Computed values

Calculations on Ga-doped MgZnO2 (Pmc2₁), 12.5% Ga_Zn, 2.6×10²¹ cm⁻³ (ordered alloy, periodic array of neutral dopants, at the undoped r2SCAN lattice, site symmetry m) with r2SCAN (remark: not checked against measurements) yield a mean nearest-neighbor distance of Ga of 1.888 Å, a shortest nearest-neighbor distance of Ga of 1.880 Å, a longest nearest-neighbor distance of Ga of 1.893 Å, a displacement of Ga from the lattice site of 0.01 Å and a mean nearest-neighbor distance of the replaced atom in the undoped host of 1.982 Å.